First-principles data

Ga1 In1 O4 Zn1, recoiling O atom, layered, Ga/Zn-ordered structure, axes b < a < c, bonded to 1 Ga and 3 In, 182-atom cell at 0 K, kicked along [-1 0.76 0.51], 20° from pointing at a bonded neighbour, on a line that passes 0.8 Å from the In atom 2.1 Å ahead, one trajectory after a recoil of 29.7 eV by HSE06 on r2SCAN geometries (remark: not checked against measurements; may be off, as a trajectory didn't conserve energy well; may depend on the k-points and the cell's size) -> trajectory's peak potential energy above that of the defect-free crystal 20.87 eV
Hf1 O2, recoiling O atom, baddeleyite-type monoclinic cell, a < b < c, β = 99°, recoil atom bonded to 3 Hf, 192-atom supercell at 0 K, PKA direction [0.56 1 0.7], 55° off the direction to a bonded neighbour, impact parameter 0.8 Å to the O atom 2.7 Å ahead, single trajectory, PKA energy 35.7 eV by RPBE on r2SCAN geometries (remark: not checked against measurements) -> trajectory's peak potential energy above that of the defect-free crystal 24.37 eV
Ga1 P1 (space group F4̄3m, cubic), recoiling P atom, 144-atom simulation box at 0 K, one trajectory at recoil energy 15.7 eV, 4 bonded Ga neighbours, knock-on direction tilted approx. 3° from [110] and 33° from the direction towards one of them, P atom 3.9 Å forward along the recoil axis and 0.2 Å off it by r2SCAN molecular dynamics -> potential energy relative to the perfect crystal at 3.43 fs 0.79 eV, potential energy relative to the perfect crystal at 5.79 fs 2.33 eV, potential energy relative to the perfect crystal at 8.31 fs 4.63 eV, potential energy relative to the perfect crystal at 12.7 fs 7.06 eV, potential energy relative to the perfect crystal at 17.69 fs 5.19 eV, potential energy relative to the perfect crystal at 25.9 fs 5.72 eV
Al1 F3, recoiling Al atom, α-AlF₃ structure, struck atom bonded to 6 F, 176-atom cell, T = 0 K, recoil along [1 -0.81 -0.19 0.09] (four-index hexagonal axes), 38° off the nearest bond vector, passing 1.0 Å from the F atom 3.4 Å ahead, one 42.8 eV recoil run by HSE06 on r2SCAN geometries (remark: not checked against measurements) -> trajectory's peak potential energy above that of the defect-free crystal 29.59 eV
In1 P1 (space group F4̄3m, cubic), recoiling In atom, one 15.7 eV recoil event along [0.27 -0.77 1] in a 144-atom cell at 0 K, 4-fold coordinated by P, launched 48° from the vector to a bonded neighbour, initial line of flight passing 1.0 Å from the In atom 4.0 Å ahead by r2SCAN molecular dynamics -> potential energy relative to the perfect crystal at 837.73 fs 8.85 eV
BN (space group F-43m), recoiling B atom, bonded to 4 N, 184-atom cell at 0 K, kicked along [0.27 -0.77 1], 48° from pointing at a bonded neighbour, on a line that passes 0.6 Å from the B atom 2.5 Å ahead, one trajectory after a recoil of 117 eV by PBEsol on r2SCAN geometries (remark: not checked against measurements) -> trajectory's peak potential energy above that of the defect-free crystal 80.44 eV
Se2 W1, recoiling Se atom, 2H polytype, coordinated by 3 W, 150-atom supercell, T = 0 K, r2SCAN+rVV10 lattice parameters, recoil direction about 3° from [101̄0] and 65° from the direction to a bonded neighbor, impact parameter 1.5 Å with the W atom 3.9 Å ahead, single trajectory at a recoil energy of 51.4 eV by r²SCAN (remark: not checked against measurements) -> trajectory's peak potential energy above that of the defect-free crystal 40.50 eV
S2 W1, recoiling W atom, 2H, struck atom bonded to 6 S, 150-atom supercell, T = 0 K, r2SCAN+rVV10 lattice, kick direction near 3° off [101̄0], 65° from pointing at a bonded neighbour, straight-line path 1.4 Å from the W atom 2.8 Å in front, one run after a 35.7 eV kick by HSE06 on r2SCAN geometries (remark: not checked against measurements) -> trajectory's peak potential energy above that of the defect-free crystal 29.68 eV